Computed values

[HSE06] Be1 Mg1 O2 in I-42d, No. 122: net magnetic moment μ = 0.00 μ_B/atom